HSE06 hybrid DFT predicts that the Si-for-C substitution in the near-interface region of the Al2O3/4H-SiC(0001) stack (5.8 Å into 4H-SiC from interface 2 (C face, (000-1), 4H-SiC/Al2O3), site bonded to 4 Si) (remark: one site in one model) has a net spin moment (charge state 0) of 0.00 μB, a length of the Si atom's shortest bond, to Si (charge state 0) of 2.153 Å and an intrinsic atomic orbital (IAO) charge of the Si atom (charge state 0) of -0.26 e.
r2SCAN+rVV10 predicts that the etch step (*O)3SiF + Cl2(g) → (*O)2SiClF + *OCl (Cl2 breaking the Si-O back bond) on α-cristobalite SiO2(101) with 4.9 single silanols per nm² (1.63 nm² cell) has a change in the cell's outward dipole (with the products adsorbed, from the surface before the step) of 0.05 e Å.
LAK on r2SCAN geometries gives an O atom (bonded to 3 In and 1 Zn; 2.68 Å from the defect) at interstitial H (charge -1; as H on metal; nearest metals In at 1.8 Å, Ga at 1.9 Å, In at 2.5 Å, Zn at 2.6 Å and In at 3.2 Å) in amorphous InGaZnO_x (In/Ga/Zn molar ratio 2/3/1) (remark: such values missed their lab check; a learned potential made the glass; usually not the lowest form at this charge) a quadrupole coupling C_Q of ¹⁷O of -1.85 MHz.
HSE06 on r2SCAN geometries predicts that iridium interstitial in amorphous GeO2 (net charge +3, Fermi energy at midgap, cell average over ground-state sites) (remark: not checked against measurements; a learned potential made the glass) has a solution energy (against a free Ir atom) of -2.30 eV.
r2SCAN+rVV10 predicts that Ir(111) slab, initially bare, with O surface coverage of 3.9 atoms per square nanometre (surface area of 0.76 nm² per cell) (remark: from a provisional projection) has a mean O-Ir ICOHP (added O bonded to 3 Ir, in an fcc hollow) of -3.25 eV and a mean O-Ir bond order ICOBI (added O bonded to 3 Ir, in an fcc hollow) of 0.45.
r2SCAN with semicore states gives an O atom (bonded to 1 Ga and 3 Zn at 1.84 to 2.35 Å) in amorphous InGaZnO_x (In/Ga/Zn molar ratio 1/3/6) (no defects, quench #5) (remark: such values missed their lab check; a learned potential made the glass; the sign means little, as η is near 1) a quadrupole coupling C_Q of ¹⁷O of -2.65 MHz.
r2SCAN meta-GGA gives a Ga atom (bonded to 4 O; 3.60 Å from the defect) at an O vacancy holding two H (charge +2; as one H on metal and a hydroxyl; the missing O was bonded to 3 Ga; nearest metals Ga at 1.9 Å, Ga at 2.0 Å, Ga at 2.1 Å, Zn at 3.0 Å and Ga at 3.1 Å) in amorphous ternary oxide containing gallium and zinc in a mole ratio of 5 to 1 (remark: such values missed their lab check; a learned potential made the glass) a quadrupole coupling C_Q of ⁷¹Ga of 14.7 MHz and a field-gradient asymmetry η of 0.69.
DD-r2SCAN predicts that antisite Sb on the Ga sublattice in GaSb (total magnetic moment 1 μB for q = +1 and 0 μB for q = 0) (remark: such barriers missed their lab check, and real ones can be far lower) has a classical capture barrier from the configuration-coordinate curves (electron capture at charge +1) of 0.01 eV, a Marcus capture barrier (electron capture at charge +1) of 0.00 eV, a classical capture barrier from the configuration-coordinate curves (hole capture at charge 0) of 1.23 eV and a Marcus capture barrier (hole capture at charge 0) of 1.57 eV.
r2SCAN+rVV10 gives (0001)-oriented wurtzite Zn0.67Mg0.33O between short-circuited aluminum-terminated RhAl(001) electrodes (8 cation layers, chemically ordered alloy with zigzag chains of the minority cation, CsCl-structured RhAl strained to fit the film, single ferroelectric domain) (remark: not checked against measurements; the electrode is strained by up to 5.8%; an interface reacted) an out-of-plane strain in the film's middle (relative to the bulk at the same in-plane lattice) of 0.4 %.
DFT (PBEsol) predicts that Pt5 cluster adsorbed on monolayer MoSe2 (without surface reaction) (remark: the same calculation in r2SCAN+rVV10 missed its lab check; the program warned about an electronic state; the flat form may be barely stable, or a saddle) has an energy of the heaped or upright form less the flat-lying form of -1.19 eV.
r2SCAN meta-GGA gives ordered Bi-for-Ge substitution (1 per 16 Ge sites) in Ge (Fd-3m) (charge-neutral Ge15Bi cell with F-43m symmetry, under [111] uniaxial tensile stress, remaining stresses zero) (remark: the structure may change to another form before the highest stress) a transverse strain (perpendicular to the load and to [1-10], at 12.5% tensile strain) of -1.5 %, a transverse strain (perpendicular to the load and to [1-10], at 15% tensile strain) of -2.1 %, a transverse strain (perpendicular to the load and to [1-10], at 17.5% tensile strain) of -2.2 %, a transverse strain (perpendicular to the load and to [1-10], at 18.8% tensile strain) of -2.3 % and a transverse strain (perpendicular to the load and to [1-10], at 20% tensile strain) of -2.3 %.
transition-state theory with Eckart tunneling on ωB97M-V//ωB97X-D3(BJ) gives the protonolysis reaction SiCl2(OH)2(g) + H2O(g) → SiCl(OH)3(g) + HCl(g) (remark: this method missed its lab check on rates; part of the path wasn't followed, so the barrier may be higher) a log10 of the reaction probability per collision (100 °C, high-pressure limit) of -12.4, a log10 of the reaction probability per collision (200 °C, high-pressure limit) of -10.9, a log10 of the reaction probability per collision (300 °C, high-pressure limit) of -9.9 and a log10 of the reaction probability per collision (400 °C, high-pressure limit) of -9.2.